| crystal | case | functional | remark | result |
|---|---|---|---|---|
| Mg substituting for one Cu atom in the first layer of the Cu(111) surface | - | BEEF-vdW on rescaled rev-vdW-DF2 geometries | the same calculation in rev-vdW-DF2 missed its lab check on pure metals | energy to replace one copper atom with magnesium using the elemental solids as reservoirs -0.50 eV; E_segr from a like site at 4.1 Å depth to this site (negative if exothermic) -0.37 eV |
| substitutional Hf at the Mo site 4.6 Å below the Si-terminated (101̄1) surface of hexagonal MoSi₂ | - | BEEF-vdW on rescaled rev-vdW-DF2 geometries | the same calculation in rev-vdW-DF2 missed its lab check on pure metals | energy to replace one molybdenum atom with hafnium using the elemental solids as reservoirs 0.31 eV |
| one Pt atom filling a monovacancy 5.2 Å beneath the Rh(110) surface | - | RPBE on rescaled rev-vdW-DF2 geometries | the same calculation in rev-vdW-DF2 missed its lab check on pure metals | energy to replace one rhodium atom with platinum using the elemental solids as reservoirs -0.05 eV |
| stepped Mo(321) with one Mo atom at a depth of 4.0 Å replaced by Ru | - | r2SCAN+rVV10 on rescaled rev-vdW-DF2 geometries | the same calculation in rev-vdW-DF2 missed its lab check on pure metals | energy to replace one molybdenum atom with ruthenium using the elemental solids as reservoirs 0.54 eV |
| one Mg atom filling a monovacancy 3.8 Å beneath the Ir(100) surface | - | RPBE on rescaled rev-vdW-DF2 geometries | the same calculation in rev-vdW-DF2 missed its lab check on pure metals; the real surface reconstructs, unlike this one | energy to replace one iridium atom with magnesium using the elemental solids as reservoirs -0.55 eV |
| Si-terminated CoSi₂(111) surface with one Si atom at 1.5 Å depth replaced by Ru | - | rev-vdW-DF2 | this method missed its lab check on pure metals; the thin clean slab is slightly more stable with its upper planes slid | energy to replace one silicon atom with ruthenium using the elemental solids as reservoirs 0.72 eV; E_segr from a like site at 6.1 Å depth to this site (negative if exothermic) 0.34 eV |
| substitutional Mo at a top-layer Al site of the Al-terminated RuAl(100) surface | - | r2SCAN+rVV10 on rescaled rev-vdW-DF2 geometries | the same calculation in rev-vdW-DF2 missed its lab check on pure metals; magnetic, but relaxed without spin | energy to replace one aluminum atom with molybdenum using the elemental solids as reservoirs 2.37 eV; E_segr from a like site at 5.8 Å depth to this site (negative if exothermic) 1.82 eV |
| one palladium atom incorporated on the nickel sublattice of NiSi at 0.5 Å below the Ni/Si-terminated (111) face | axes b < a < c | RPBE on rescaled rev-vdW-DF2 geometries | the same calculation in rev-vdW-DF2 missed its lab check on pure metals | substitution energy ΔE_sub (Pd source: solid Pd, Ni sink: bulk ferromagnetic Ni) -0.20 eV; E_segr from a like site at 4.0 Å depth to this site (negative if exothermic) -0.40 eV |
| Ni substituting for one Ru atom in the first layer of the Ru(0001) surface | - | RPBE on rescaled rev-vdW-DF2 geometries | the same calculation in rev-vdW-DF2 missed its lab check on pure metals | ΔE_subst with ferromagnetic Ni(s) as source and Ru(s) as sink -0.04 eV; E_segr from a like site at 4.2 Å depth to this site (negative if exothermic) -0.33 eV |
| Ru substituting for one W atom at a depth of 5.1 Å in Si-terminated tetragonal WSi₂(112) | - | r2SCAN+rVV10 on rescaled rev-vdW-DF2 geometries | the same calculation in rev-vdW-DF2 missed its lab check on pure metals | energy to replace one tungsten atom with ruthenium using the elemental solids as reservoirs -0.40 eV |
| As in place of one Ti atom 2.8 Å below the Si/Ti-terminated C54-TiSi2(131) surface | axes a < b < c, As relaxes off the site | BEEF-vdW on rescaled rev-vdW-DF2 geometries | the same calculation in rev-vdW-DF2 missed its lab check on pure metals; metastable, as a structure with a displaced host atom lies lower | E_subst for As replacing Ti, with μ(As) = E(AsH₃, gas) − (3/2)E(H₂, gas) and μ(Ti) = E(solid Ti) per atom 3.42 eV; E_segr from a like site at 4.6 Å depth to this site (negative if exothermic) 0.02 eV |